O vacancy close to the interface between SiO2 and 4H-SiC(1-100), d = 0.4 Å from interface 1 into a-SiO2, local coordination 2 × Si | TASK (remark: one site in one model; its rebonding leaves an atom further out short of a bond; involves a charge that breaks a bond of the interface's own; the same calculation in HSE06 missed its lab check) | 0/-1 trap level above the valence band edge of 4H-SiC: 2.42 eV